First-principles data

Task: estimate the r2SCAN+rVV10 result for Rb<sub>2</sub>BaO<sub>2</sub> [P-3m1, No. 164].
Answer: compression modulus 23 GPa

Q: What does r2SCAN+U give for CaMo<sub>2</sub>O<sub>4</sub> [Fd-3m, No. 227]?
A: The compression modulus is 148 GPa.

Task: estimate the r2SCAN+D4 result for GaSeBr [P3m1, No. 156].
Answer: compression modulus 25 GPa

Task: estimate the r²SCAN result for ScZr<sub>5</sub>N<sub>8</sub> [C2/m, No. 12].
Answer: compression modulus 178 GPa